Calculated properties

orthorhombic zirconium tungsten phosphate, point defect N(O), 8d site (0.07, 0.35, 0.87) / r²SCAN with HSE06 band edges / unpaired electrons (charge +2): 1 / unpaired electrons (charge 0): 1 / unpaired electrons (charge -1): 0.00
barium hexafluorostannate (R-3), point defect F(i) / r²SCAN with HSE06 band edges / unpaired electrons (charge +1): 0.00 / unpaired electrons (charge 0): 1 / unpaired electrons (charge -1): 0.00
inverse spinel magnesium gallate (P4122), point defect v(Ga), on the 4b lattice site at 0.5, 0.24, 0 / r²SCAN with HSE06 band edges / unpaired electrons (charge -2): 1 / unpaired electrons (charge -3): 0.00
orthorhombic lead(II) oxide, point defect Co(Pb) / r²SCAN+rVV10 with HSE06 band edges / unpaired electrons (charge +2): 3 / unpaired electrons (charge +1): 2 / unpaired electrons (charge 0): 3 / unpaired electrons (charge -1): 2